DFT results

MACE-MPA-0 (machine-learned potential) gives Co5Cu (space group P-3m1) a formation energy of 0.04 eV atom⁻¹.
DFT (PBEsol) predicts that TiGe (space group P4/nmm) has a formation energy of -0.50 eV atom⁻¹.
PET-OMat-S (machine-learned potential) predicts that AgIn2Sn (space group Cmmm) (remark: doubtful: it relaxed to a cell whose proportions differ from the given one's by over 8%) has a formation energy of 0.06 eV atom⁻¹.
MACE-MPA-0 (machine-learned potential) gives a freestanding sheet of Ge2S3Se a formation energy of -0.15 eV atom⁻¹.